Computed values

SrAs$_{2}$O$_{6}$ (space group P$\bar{3}$1m, trigonal) by DFT (r2SCAN) -> V/N 12.5 Å3/atom
BiIrTi (space group F$\bar{4}$3m, cubic) by vdW-DF3-opt2 -> V/N 20.5 Å3/atom